Computed values

* monoclinic ScPb2TaO6 (scandium lead tantalum oxide) [P21/c], pressure: 6 GPa: PET-OMAD-S (machine-learned potential) ΔH relative to Fm-3m -22.69 meV per atom